| crystal | symmetry | theory | Hill shear modulus [GPa] | E_Hill [GPa] | max. Γ phonon freq. (computed cell) [1/cm] | KInMo2O8–KInW2O8 mixing energy (P-3m1 endmembers as reference) [meV atom⁻¹] | Voigt-Reuss-Hill Poisson ratio ν_VRH | vL (polycrystal) [km/s] |
|---|---|---|---|---|---|---|---|---|
| KInMoWO8 | #156 | PET-OMat-S (machine-learned potential) | 17.22 | 43.54 | 947.9 | 0.570 | 0.264 | 3.615 |